Simulation summary

GGA-PBEsol gives orthorhombic ordered Zr₀.₂₅Hf₀.₇₅C (space group No. 47) a formation enthalpy of -0.99 eV per atom. HSE06 hybrid DFT gives h-BN (space group No. 194) a calculated bandgap energy of 5.50 eV. Experiment gives it a band gap of 6.4 eV (hexagonal, approximate). HSE06+D3(BJ) gives trigonal Sn₃VS₇Te (space group No. 156) a calculated bandgap energy of 0.00 eV. GGA-PBEsol predicts that Li2AlGaS3Se (space group P1) has a longitudinal wave speed c_L in a polycrystal of 4.979 km s⁻¹, a shear sound speed (polycrystalline) of 2.642 km s⁻¹ and a Debye temperature (elastic) of 321.7 K.